According to r²SCAN, ZrTiFe2 (P4/mmm) has a reflectance (450 nm) of 48 %, a reflectance (550 nm) of 50 %, a reflectance (633 nm) of 50 % and a reflectance (650 nm) of 51 %.
At the r²SCAN level, Sc2Rh4Ir2C (I4/mmm, tetragonal) shows a reflectance (450 nm) of 53 %, a reflectance (550 nm) of 55 %, a reflectance (633 nm) of 53 % and a reflectance (650 nm) of 53 %.
At the r²SCAN level, Zr4SnS8 (R-3m, rhombohedral) shows a reflectance (450 nm) of 38 %, a reflectance (550 nm) of 30 %, a reflectance (633 nm) of 24 % and a reflectance (650 nm) of 24 %.
At the r²SCAN level, Mg3Pd2Al (Fd-3m, cubic) shows a reflectance (450 nm) of 63 %, a reflectance (550 nm) of 66 %, a reflectance (633 nm) of 67 % and a reflectance (650 nm) of 66 %.
At the r²SCAN level, Y2Rh3PdGe4 (P-4m2, tetragonal) shows a reflectance (450 nm) of 43 %, a reflectance (550 nm) of 48 %, a reflectance (633 nm) of 55 % and a reflectance (650 nm) of 56 %.
According to r²SCAN, Mg2AlSi2 (P-1, triclinic) has a reflectance (450 nm) of 61 %, a reflectance (550 nm) of 55 %, a reflectance (633 nm) of 53 % and a reflectance (650 nm) of 53 %.
At the r²SCAN level, ScPdCuAl (F-43m, cubic) shows a reflectance (450 nm) of 31 %, a reflectance (550 nm) of 45 %, a reflectance (633 nm) of 67 % and a reflectance (650 nm) of 68 %.
According to r²SCAN+rVV10, Rb3Ag2PdCl9 (P-3m1) has a reflectance (450 nm) of 12 %, a reflectance (550 nm) of 29 %, a reflectance (633 nm) of 39 % and a reflectance (650 nm) of 40 %.
According to r²SCAN, Sr2Ru2CP2 (C2/m, monoclinic) has a reflectance (450 nm) of 42 %, a reflectance (550 nm) of 38 %, a reflectance (633 nm) of 39 % and a reflectance (650 nm) of 39 %.
At the r²SCAN level, Y2HfTaN4 (P2/m, monoclinic) shows a reflectance (450 nm) of 30 %, a reflectance (550 nm) of 73 %, a reflectance (633 nm) of 81 % and a reflectance (650 nm) of 82 %.
At the r²SCAN level, Ti4AlSn (C2/m, monoclinic) shows a reflectance (450 nm) of 52 %, a reflectance (550 nm) of 54 %, a reflectance (633 nm) of 54 % and a reflectance (650 nm) of 55 %.
At the r²SCAN level, ZrMnGe2 (P4/nmm) shows a reflectance (450 nm) of 50 %, a reflectance (550 nm) of 51 %, a reflectance (633 nm) of 56 % and a reflectance (650 nm) of 55 %.
According to r²SCAN, antiperovskite Mn4N (Pm-3m) has a reflectance (450 nm) of 42 %, a reflectance (550 nm) of 48 %, a reflectance (633 nm) of 46 % and a reflectance (650 nm) of 46 %.
At the r²SCAN level, Nb2W3 (I4/mmm, tetragonal) shows a reflectance (450 nm) of 54 %, a reflectance (550 nm) of 56 %, a reflectance (633 nm) of 59 % and a reflectance (650 nm) of 60 %.
At the r²SCAN level, TiW5 (Cmmm, orthorhombic) shows a reflectance (450 nm) of 52 %, a reflectance (550 nm) of 54 %, a reflectance (633 nm) of 57 % and a reflectance (650 nm) of 58 %.
According to r²SCAN, AgAu4Zn4 (I4/m, tetragonal) has a reflectance (450 nm) of 67 %, a reflectance (550 nm) of 73 %, a reflectance (633 nm) of 75 % and a reflectance (650 nm) of 77 %.
According to r²SCAN, Zn5Ga2Al12 (Immm, orthorhombic) has a reflectance (450 nm) of 87 %, a reflectance (550 nm) of 84 %, a reflectance (633 nm) of 78 % and a reflectance (650 nm) of 77 %.
At the r²SCAN level, Ni8GaSb2 (C2/m, monoclinic) shows a reflectance (450 nm) of 47 %, a reflectance (550 nm) of 56 %, a reflectance (633 nm) of 60 % and a reflectance (650 nm) of 60 %.
At the r²SCAN level, Y2Cu3Zn (Cm, monoclinic) shows a reflectance (450 nm) of 45 %, a reflectance (550 nm) of 62 %, a reflectance (633 nm) of 70 % and a reflectance (650 nm) of 70 %.
At the r²SCAN level, La2Ir2Al (C2/c, monoclinic) shows a reflectance (450 nm) of 48 %, a reflectance (550 nm) of 47 %, a reflectance (633 nm) of 51 % and a reflectance (650 nm) of 53 %.
At the r²SCAN level, Mo2C (Pnnm, orthorhombic) shows a reflectance (450 nm) of 53 %, a reflectance (550 nm) of 56 %, a reflectance (633 nm) of 57 % and a reflectance (650 nm) of 58 %.
According to r²SCAN+rVV10, La3MgBi5 (P63/mcm, hexagonal) has a reflectance (450 nm) of 50 %, a reflectance (550 nm) of 50 %, a reflectance (633 nm) of 50 % and a reflectance (650 nm) of 50 %.
According to r²SCAN, LaMg2Ni2 (C2/m) has a reflectance (450 nm) of 53 %, a reflectance (550 nm) of 57 %, a reflectance (633 nm) of 59 % and a reflectance (650 nm) of 60 %.
According to r²SCAN, Ba3Mg7Ge4 (C2/m, monoclinic) has a reflectance (450 nm) of 52 %, a reflectance (550 nm) of 50 %, a reflectance (633 nm) of 49 % and a reflectance (650 nm) of 49 %.
At the r²SCAN level, Sc2HfZn3 (P4/mmm, tetragonal) shows a reflectance (450 nm) of 48 %, a reflectance (550 nm) of 53 %, a reflectance (633 nm) of 52 % and a reflectance (650 nm) of 52 %.
At the r²SCAN level, ScCrZn4 (F-43m, cubic) shows a reflectance (450 nm) of 50 %, a reflectance (550 nm) of 63 %, a reflectance (633 nm) of 60 % and a reflectance (650 nm) of 60 %.
According to r²SCAN, Sc5Cu4Ga (P4/mmm, tetragonal) has a reflectance (450 nm) of 35 %, a reflectance (550 nm) of 42 %, a reflectance (633 nm) of 48 % and a reflectance (650 nm) of 49 %.
According to r²SCAN, Zr2NiZn6 (P-3m1, trigonal) has a reflectance (450 nm) of 55 %, a reflectance (550 nm) of 56 %, a reflectance (633 nm) of 55 % and a reflectance (650 nm) of 55 %.
According to r²SCAN, YRh3C (Pm-3m, cubic) has a reflectance (450 nm) of 52 %, a reflectance (550 nm) of 57 %, a reflectance (633 nm) of 51 % and a reflectance (650 nm) of 50 %.
According to r²SCAN+rVV10, BaPdBi (P63/mmc, hexagonal) has a reflectance (450 nm) of 23 %, a reflectance (550 nm) of 50 %, a reflectance (633 nm) of 50 % and a reflectance (650 nm) of 49 %.
According to r²SCAN, TaNiRhIr (Pmmm) has a reflectance (450 nm) of 63 %, a reflectance (550 nm) of 61 %, a reflectance (633 nm) of 59 % and a reflectance (650 nm) of 58 %.
According to r²SCAN, Mg4Pt5Al (P4/mmm) has a reflectance (450 nm) of 58 %, a reflectance (550 nm) of 58 %, a reflectance (633 nm) of 63 % and a reflectance (650 nm) of 63 %.